formula & functional & remark & result \\
\hline
trigonal SrMg₂Sb₂(0001) with an orthorhombic Si₂CN₄(100) overlayer & r²SCAN+rVV10 & - & W_sep 1.07 J/m^2; minimum atom–atom distance between film and substrate 1.97 Å; interface dipole Δ 1.36 eV \\
Pnma PtSi(011) on I41/amd Sn(101) & r²SCAN+rVV10 & - & W_sep 1.55 J/m^2; minimum atom–atom distance between film and substrate 2.63 Å; work function difference (PtSi minus Sn) 0.809 eV \\
Na(110)–N-terminated tungsten carbide-structured TaN(0001) interface & r²SCAN+rVV10 & - & W_sep 2.25 J/m^2; work of adhesion (lesser of the work of separation and twice the metal surface energy) 0.526 J/m^2; equilibrium contact angle 0 degrees; metal–substrate distance 1.65 Å \\
orthorhombic SrSi₆N₈(010) with a hexagonal Ti₂AlC(0001) overlayer & r²SCAN+rVV10 & this method failed a lab check: work of separation & W_sep 3.85 J/m^2 \\
Pm-3n V3Sn(100) on R-3m MgCN2(01-12) & r²SCAN+rVV10 & this method failed a lab check: work of separation & W_sep 1.08 J/m^2 \\
monoclinic Y₂SiO₅(111̄) with a triclinic In₄Sn₃O₁₂(001) overlayer & r²SCAN+rVV10 & - & W_sep 1.78 J/m^2; minimum atom–atom distance between film and substrate 2.02 Å; interface dipole Δ 1.20 eV \\
rhombohedral CaCN₂(011̄2) with a cubic LuIr₂(110) overlayer & r²SCAN+rVV10 & this method failed a lab check: work of separation & W_sep 1.54 J/m^2 \\
orthorhombic ZnSiN₂(010) with an orthorhombic ScAlN₂(010) [wurtzite (10-10)] overlayer, coincidence cell 2 & r²SCAN+rVV10 & - & W_sep 2.35 J/m^2; minimum atom–atom distance between film and substrate 1.80 Å; interface dipole Δ -2.24 eV \\